Simulation summary

- La2TiMoN4 in P-6m2: PET-MAD-S 1.6 (machine-learned potential) atomic volume 12.9 Å3/atom
- EuHg2O2F2 in P4/mbm: PBE+U magnetization M 0.00 μ_B/atom
- TiGeSi in Fdd2: DFT (PBEsol) formation energy -0.57 eV per atom
- TlLi3H8N4 in I-4: PET-OMAD-S (machine-learned potential) lowest zone-centre optic mode frequency (negative when imaginary) 16.49 1/cm
- Pb3SnTe4 in P4/mmm, -1.2% isotropic strain within the (001) plane: DFT (PBE) unit-cell edge length a 4.559 Å, c-axis length 13.10 Å, ρ 7.629 g cm⁻³, mean NN distance 3.224 Å, shortest center-to-vertex distance in the Sn coordination polyhedron 3.223 Å, longest Sn bond length in the first coordination shell 3.228 Å
- HfSi2O6 in C222, under 4 GPa pressure: HSE06@PBE calculated band-gap energy 6.68 eV
- In3GaAs3Bi in Amm2: r2SCAN+D3(BJ)-ATM (remark: without LO-TO splitting) maximum zone-center phonon frequency (no LO-TO splitting) 215 1/cm
- NbMoTe4, two-dimensional crystal: DFT (PBEsol) workfunction 5.04 eV
- In2Al2As2SbP in P1, ordered P1 structure with 56% unlike-atom pairs: MACE-MPA-0 (machine-learned potential) energy relative to the ordered Pm structure -0.775 meV atom⁻¹
- HfNiGeSi in Pm, +2.4% isotropic strain within the (001) plane: DFT (PBE) unit-cell edge length a 6.275 Å, lattice parameter b 3.141 Å, c-axis length 6.580 Å, ρ 8.652 g cm⁻³, mean NN distance 2.477 Å, shortest center-to-vertex distance in the Si coordination polyhedron 2.334 Å
- Ta5VC6 in P-3m1, uniaxial [11-20] strain of +3%: DFT (PBE) atomic volume 11.1 Å3/atom
- ZrN in Fm-3m, on the lattice of NbN: DFT (PBE) (remark: without LO-TO splitting) maximum zone-center phonon frequency (no LO-TO splitting) 592 1/cm
- Sn3SiSe8 in P-3m1, -0.75% isotropic strain within the (0001) plane: PBE+D3(BJ) atomic volume 24.1 Å3/atom
- MoW4Ge3Si7 in Cm: r2SCAN+SOC N(E) within ~0.4 eV of E_F 0.128 states/eV per atom
- YTiS3 in Pm-3m: WC+SOC calculated band-gap energy 0.00 eV
- Sn2Ge3Si3 in Pm: PET-OMat-S (machine-learned potential) bulk modulus B_0 58 GPa
- TaVSe5 in I4mm: DFT (PBEsol) (remark: doubtful) formation energy -0.17 eV per atom
- Ru2Ir2Cu3Al7 in P4mm: PET-OMAD-S (machine-learned potential) formation energy -0.57 eV per atom
- Ta2S5 in Cmmm: HSEsol calculated band-gap energy 0.00 eV
- YGaAlN3 in I4mm: SevenNet-0+D3(BJ) (machine-learned potential) atomic volume 11.2 Å3/atom
- Fe6PtNi in P4/mmm, uniaxial [100] strain of -1.5%: DFT (PBEsol) magnetization M 2.10 μ_B/atom
- HfNbNi2 in P4/mmm, at 3 GPa: DFT (LDA) Fermi-level density of states 1.023 states/eV per atom
- 2H-SiC in P63mc, -0.75% biaxial strain in the (0001) plane: DFT (PBE) electron effective mass 0.36 m_0 [measured: unstrained SiC (α, wurtzite, P63mc): electron mass 0.6 m_e]
- SbGa2P2As in Imm2: DFT (PBEsol) formation energy 0.01 eV per atom
- YLuSi2O7 in C2, +0.8% uniaxial strain along [001]: PET-MAD-S 1.6 (machine-learned potential) atomic volume 12.8 Å3/atom
- HfSn2SSe5, two-dimensional crystal, uniaxial strain of +1% parallel to the shortest primitive vector: HSE06@PBE calculated band-gap energy 1.08 eV
- Ge9Si in I-4m2, +1.5% shear, axes [100] and [001]: r2SCANh (remark: doubtful: the step to a band edge, which was taken from another method's bands, may not hold here) calculated band-gap energy 0.81 eV
- Pb4SSe3 in Pmm2, started as Pm: B3LYP (remark: doubtful: it includes the strain energy of another functional's geometry) energy relative to the Pmm2 phase -0.14 meV atom⁻¹
- Mo3W5N8 in C2/m, uniaxial [001] strain of -2.4%: DFT (PBE) longest N bond length in the first coordination shell 2.195 Å, mean transverse strain ε_trans 0.713 %
- YInN2 in R-3m, at the lattice parameters of ScInN2: DFT (PBEsol) mean NN distance 2.278 Å, mean bond length between the Y site and its 6 nearest neighbours 2.291 Å
- Zn3CdS2SeTe in Cm, +1% isotropic strain within the (001) plane: HSE06@PBE calculated min. direct gap 1.265 eV
- Hf2GeSiO8 in Pmmm: DFT (PBEsol) electron effective mass 0.34 m_0